[BEEF-vdW] Sr3CaPt2Cu2Al8 (Cm): density of states within about 0.4 eV of the Fermi level = 0.430 states/eV per atom
[vdW-DF3-opt2] rock-salt indium nitride (Fm-3m): density of states within about 0.4 eV of the Fermi level = 0.184 states/eV per atom, shear modulus (Hill average) = 100.7 GPa, Young's modulus (Hill average) = 251.6 GPa, elastic constant C11 = 270.6 GPa, elastic constant C12 = 116.0 GPa, elastic constant C44 = 120.1 GPa
[r2SCAN] La2Ir3PdSi4 (P-4m2): density of states within about 0.4 eV of the Fermi level = 0.565 states/eV per atom
[r2SCAN+D3(BJ)-ATM+SOC] Pt9Pd2Sb (P4/mmm), neutral Pd-site vacancy (VPd), 24-atom simulation cell: density of states within about 0.4 eV of the Fermi level = 1.002 states/eV per atom
[PBEsol] Th2Pd2In (P4/mbm), substitutional Ga on the In site (GaIn), substituted fraction x = 1/6: density of states within about 0.4 eV of the Fermi level = 0.705 states/eV per atom
[PBEsol] MgHfZr3N5 (Cm): density of states within about 0.4 eV of the Fermi level = 0.218 states/eV per atom, energy of mixing from MgHf4N5 and MgZr4N5 in the I4/m structure = -1.095 meV/atom
[HSE06] CdPtRh2O6 (Cmmm), neutral Rh vacancy, 30-atom cell: density of states within about 0.4 eV of the Fermi level = 0.394 states/eV per atom
[r2SCAN] LaCu2Zn4 (I4/mmm), Ca substituting for La, 1 in 4: density of states within about 0.4 eV of the Fermi level = 0.286 states/eV per atom
[LDA] ordered LaRuGe0.5Si0.5 (P4mm): density of states within about 0.4 eV of the Fermi level = 0.700 states/eV per atom
[r2SCAN] Ti3Nb3Co7 (R3m) (remark: doubtful): density of states within about 0.4 eV of the Fermi level = 1.050 states/eV per atom, spin polarisation near the Fermi level = -17.37 %, largest spin moment on one atom = 1.785 μB
[r2SCAN-L] rutile-type ruthenium dioxide: density of states within about 0.4 eV of the Fermi level = 0.657 states/eV per atom
[PBEsol] LaIrO4 (P21/c), Rh substituting for Ir, 1 in 4: density of states within about 0.4 eV of the Fermi level = 0.638 states/eV per atom, spin polarisation near the Fermi level = 1.00 %, net spin moment of the cell = 1.748 μB, largest spin moment on one atom = 0.534 μB